First-principles data

- (001)-oriented InY2N surface in Cmcm, No. 63, t_film = 7.2 Å: HSE06 (remark: doubtful: it includes the strain energy of another functional's geometry) surface energy per unit area 0.98 J/m2